First-principles data

| Formula | Case | Method | Remark | Result |
|---|---|---|---|---|
| melt-quenched amorphous La–Al–O (20 at.% La, 20 at.% Al and 60 at.% O) | $\mathrm{Se_{Al}}$ defect | DFT-HSE06 | this method failed its lab check; a learned potential made the glass | standard deviation over sites of the transition level above valence band (+1/0) 0.41 eV |
| melt-quenched amorphous Al–Hf–O (25 at.% Al, 12.5 at.% Hf and 62.5 at.% O) | $\mathrm{Cu_{Al}}$ defect | DFT-HSE06 | this method failed its lab check; a learned potential made the glass | standard deviation over sites of the transition level above valence band (0/-1) 0.40 eV; standard deviation over sites of the transition level above valence band (-1/-2) 0.49 eV |
| melt-quenched amorphous Hf–Si–O (16.7 at.% Hf, 16.7 at.% Si and 66.7 at.% O) | $\mathrm{Cr_{Si}}$ defect | DFT-HSE06 | this method failed its lab check; a learned potential made the glass | standard deviation over sites of the transition level above valence band (+2/+1) 0.50 eV; standard deviation over sites of the transition level above valence band (+1/0) 0.32 eV; standard deviation over sites of the transition level above valence band (0/-1) 0.29 eV; standard deviation over sites of the transition level above valence band (-1/-2) 0.31 eV |
| melt-quenched amorphous Hf–O (33.3 at.% Hf and 66.7 at.% O) | $\mathrm{Co_{Hf}}$ defect | DFT-HSE06 | this method failed its lab check; a learned potential made the glass | standard deviation over sites of the transition level above valence band (-1/-2) 0.39 eV; standard deviation over sites of the transition level above valence band (-2/-3) 0.29 eV |